Simulation summary

Ca2Pd5Zn12 in No. 166
functional: r2SCAN meta-GGA
lightness in the CIE L*a*b* color space: 88
a*: 0.00
CIE 1976 b* coordinate: 8
C* (CIELAB color): 8

Ca3InAs3 in No. 62
functional: r²SCAN+rVV10
average Ca Bader charge: 1.43 e
average In Bader charge: 0.59 e
average As Bader charge: -1.63 e